Simulation summary

When a ZrRu/CdTe (001) Schottky contact is calculated with DFT (r2SCAN), the γ_int is 0.66 J/m2.
We ran r2SCAN+rVV10 with HSE06 band edges on Al3Sc (111) in contact with BaF2 (111) and found that its φ_Bn is 2.55 eV.
We ran r2SCAN+rVV10 with HSE06 band edges on the P6_3mc GaN (11-20)/Fm-3m Ba2MgWO6 (111) interface and found that its valence band step from Ba2MgWO6 to GaN is 1.17 eV and its conduction band step from Ba2MgWO6 to GaN is 0.08 eV.
When the P-4m2 AlGaAs2 (100) [zincblende (110)]/I-42d CuInSe2 (110) interface is calculated with r2SCAN+rVV10 with HSE06 band edges (remark: not checked against measurements), the valence band step from CuInSe2 to AlGaAs2 is 0.05 eV and the conduction band step from CuInSe2 to AlGaAs2 is 1.06 eV.